Calculated properties

Q: What does optB88-vdW//r2SCAN+rVV10 give for WOCl4 adsorbed on a full inhibitor layer of butanethiol (bound by BuSH → C4H9S* + ½ H2; 5.6 per nm²) on clean TiN(100) (supercell area of 1.78 nm²) (remark: not checked against measurements; the adsorbed precursor is ionized, so this holds only at about one per cell; the reference layer relaxed to a lower form)?
A: The molecular adsorption energy (negative if bound) is -0.84 eV.

Task: estimate the rev-vdW-DF2//r2SCAN+rVV10 result for bis(ethylcyclopentadienyl)ruthenium adsorbed on hydroxylated monoclinic HfO2(-111), with 2.3 terminal OH and 2.3 bridging OH per nm² (1.31 nm² cell) (remark: not checked against measurements).
Answer: molecular adsorption energy (negative if bound) -0.87 eV

Q: What does rev-vdW-DF2//r2SCAN+rVV10 give for MoOCl4 adsorbed on SiO2(101) (α-cristobalite, 4.9 surface Cl/nm²) (supercell area of 1.63 nm²) (remark: not checked against measurements)?
A: The molecular adsorption energy (negative if bound) is -0.40 eV.

Task: estimate the rev-vdW-DF2//r2SCAN+rVV10 result for WF6 adsorbed on a full inhibitor layer of acetylacetone (enol) (bound by Hacac → C5H7O2* + ½ H2; 2.7 per nm²), less one molecule per cell, on clean W(110) (supercell area of 1.48 nm²) (remark: not checked against measurements).
Answer: molecular adsorption energy (negative if bound) -2.02 eV

Q: What does rev-vdW-DF2//r2SCAN+rVV10 give for tricarbonyl(trimethylenemethane)ruthenium adsorbed on a full inhibitor layer of aniline (bound by aniline → C6H6N* + ½ H2; 4.0 per nm²) on Ru(0001), with a quarter layer of O in hcp hollows (2×2) (1.76 nm² cell) (remark: not checked against measurements)?
A: The molecular adsorption energy (negative if bound) is -0.37 eV.